Calculated properties

Q: What does PBEsol give for the (100) surface of TeSe (C2) (5.6 Å film)?
A: The average nearest-neighbor distance is 2.766 Å, the slab thickness between the outermost nuclei is 3.345 Å and the smallest interatomic separation is 2.676 Å.

Q: What does PBE give for Al substituting for Ge (site 2 of 9) in Si3Ge9N16 (P1) (1 in 9) (remark: doubtful: the moment doesn't fit the electron count, so bands are partly filled on this k-mesh)?
A: The total spin magnetic moment of the cell is 0.514 Bohr magnetons and the maximum site-projected spin moment is 0.145 Bohr magnetons.

Task: estimate the LDA result for a sheet of MoReS₄ (No. 6) (thickness of 2 layers).
Answer: electron work function 4.69 eV

Task: estimate the PBE result for ZrAs2 (Pnma) (remark: doubtful: it includes the strain energy of another functional's geometry).
Answer: ΔHf -0.84 eV/atom

Task: estimate the r2SCAN result for the ordered In₀.₅Ga₀.₅Sb (100) surface (No. 31) (film 6.7 angstroms in thickness).
Answer: ionization energy 4.85 eV

Task: estimate the PET-MAD-S 1.6 (machine-learned potential) result for C₂GeSi₂Sn (No. 119).
Answer: lowest optical phonon frequency at Γ (imaginary shown as negative) 138.9 cm-1

Q: What does PBEsol give for the CsCl-type AgLi (110) surface (film 4.4 angstroms in thickness)?
A: The DOS within ~0.2 eV of EF is 0.313 states/eV per atom.

Q: What does MS2 give for SnS2 (I-42d)?
A: The calculated electronic band gap is 2.43 eV.
As measured, SnS2 (P-3m1) has a band gap of 2.1 eV (n-type).